PBEsol run on Ru at the Σ7(321)[-111] symmetric tilt GB in bcc Mo, GB solute coverage = 1.08 atoms nm⁻² (remark: the same calculation in r2SCAN missed its lab check) finished: segregation energy from its most stable site in bulk Mo (negative if bound) (most stable site) = -0.93 eV